First-principles data

At the r²SCAN level, the C_Si–N_C center in 3C-carborundum (3C polytype, charge 0, C3v symmetry, atom: the defect's N, with 3 Si as neighbours) shows an on-site force constant (stiffest axis, with all other atoms held) of 28.3 eV/Å², an on-site force constant (middle axis, with all other atoms held) of 28.3 eV/Å² and an on-site force constant (softest axis, with all other atoms held) of 11.9 eV/Å².